Simulation summary

We ran DFT (LDA) on ordered Zn$_{0.2}$Cd$_{0.8}$Se$_{0.4}$S$_{0.6}$ [C2, no. 5] (remark: doubtful: it includes the strain energy of another functional's geometry) and found that its enthalpy of mixing ΔH$_{mix}$ from the I-4 end members ZnCd$_{4}$Se$_{5}$ and ZnCd$_{4}$S$_{5}$ is 2.564 meV atom⁻¹.